formula & symmetry & system & theory & remark & result & lab value \\
\hline
Co4HfNbSi4 & Cmmm & +2.4% biaxial strain in the (010) plane & DFT-PBE & - & first-shell Hf bond distance (max.) 3.042 Å; strain perpendicular to the (010) plane -1.860 % & - \\
CrMoB₈ & C2/m & +2% isotropic strain within the (010) plane & DFT-PBEsol & - & lattice parameter a 7.573 Å; unit-cell edge length b 2.865 Å; c lattice constant 7.548 Å; ρ 4.807 g/cm^3; mean distance to the closest neighbouring atom 1.859 Å; shortest Mo–neighbor distance in the first coordination shell 2.205 Å & - \\
α-chromium sesquioxide & - & [0001] axis strained uniaxially by -1.5% & DFT-PBEsol & - & total magnetic moment per atom 0.00 Bohr magnetons per atom & - \\
zinc tin nitride & R3̄m & - & DFT-PBEsol & doubtful: the cell is unstable against strain in DFT & C44 23.07 GPa; Poisson's ratio (Voigt–Reuss–Hill average) 0.389; isotropic aggregate VP 5.563 km/s; transverse acoustic velocity vT in polycrystalline form 2.373 km/s; ΘD (elastic) 358.0 K & - \\
θ-tantalum(III) nitride & - & -3% isotropic strain within the (0001) plane & optB88-vdW & - & lowest zone-center optical phonon frequency (negative if imaginary) 544.5 1/cm & - \\
gallium monoarsenide & P6₃/mmc & - & PBEsol+D3(BJ) & - & ΔEf -0.04 eV/atom & GaAs (F-43m): formation enthalpy = -17 kcal/mol (298 K) \\
CsMnBO₃ & P2₁3 & - & PBE+U & - & total magnetic moment per atom 0.00 Bohr magnetons per atom & - \\
GdNiSb & F-43m & - & DFT-PBEsol & - & cell volume per atom 20.9 Å^3/atom & - \\
NaAsNBr & R3m & - & r2SCAN+D3(BJ) & doubtful: it includes the strain energy of another functional's geometry & ΔEf -0.31 eV/atom & - \\
low quartz (silicon(IV) oxide) & - & +1.2% isotropic strain within the (0001) plane & DFT-PBE & - & CBM effective mass 1.76 m_e & SiO2 (amorphous): electron mass = 0.5 m_e (film, tunnelling effective mass, thermally grown thin oxide, Fowler-Nordheim tunnelling) \\
BaCa₂Ti₃O₉ & Cmmm & +1% isotropic strain within the (100) plane & PET-OMat-S (machine-learned potential) & - & cell volume per atom 12.4 Å^3/atom & - \\
vanadium(IV) oxide & P2₁/c & lattice fixed to that of ZrO₂ & DFT-PBE & - & mean distance to the closest neighbouring atom 1.795 Å; average distance from the V site to its 7 nearest neighbors 2.228 Å & - \\
Hf₂S₃O & P2₁ & - & HSE06@PBE & - & computed band-gap energy 2.29 eV & - \\
cadmium gallium oxide spinel & - & +0.5% isotropic strain within the (001) plane & DFT-PBEsol & - & lowest zone-center optical phonon frequency (negative if imaginary) 127.8 1/cm; one-third of the trace of the high-frequency dielectric tensor 4.609; directionally averaged long-wavelength refractive index 2.147 & - \\
molybdic anhydride & Pna2₁ & - & RPBE & - & CBM effective mass 0.44 m_e & - \\
Sn₂PbSi₂ & R3m & - & DFT-r2SCAN & - & electronic density of states near the Fermi level (within about 0.2 eV) 0.092 states/eV per atom & - \\
ordered Zr₀.₅Ti₀.₅Se₂ & - & atomically thin sheet, +1% in-plane biaxial strain & DFT (LDA) & - & computed band-gap energy 0.00 eV & - \\
α-CsPbI3 & Pm-3m & - & DFT-PBE & - & Poisson's ratio (Voigt–Reuss–Hill average) 0.306; isotropic aggregate VP 2.277 km/s; transverse acoustic velocity vT in polycrystalline form 1.203 km/s; ΘD (elastic) 106.8 K & - \\
RbFe₂P₆O₁₈ & P1̄ & - & DFT-r2SCAN & - & total magnetic moment per atom 0.02 Bohr magnetons per atom & - \\
vanadium(III) nitride & P6₃/mmc & +1% isotropic strain within the (0001) plane & DFT (LDA) & - & electronic density of states near the Fermi level (within about 0.2 eV) 0.426 states/eV per atom; mean magnitude of the group velocity on the Fermi surface 2.887 10⁵ m/s & - \\
EuTa₂O₆ & P4/mmm & - & DFT-PBE & - & lattice parameter a 3.967 Å; c lattice constant 8.005 Å; ρ 8.038 g/cm^3; mean distance to the closest neighbouring atom 2.061 Å; shortest O–neighbor distance in the first coordination shell 1.926 Å; first-shell O bond distance (max.) 2.077 Å & - \\
Zr₃CN & R3̄ & - & DFT-PBEsol & - & cell volume per atom 14.6 Å^3/atom & - \\
Sr₂HfSnO₆ & I4/m & - & HSE06@PBE & - & computed band-gap energy 5.97 eV & - \\
AsTaS4 & Cmmm & - & MACE-MPA-0 (machine-learned potential) & - & ΔEf -0.43 eV/atom & - \\